First-principles data

BiTeSe4 (space group No. 10), (100) surface; r2SCAN+rVV10; electron work function: 5.83 eV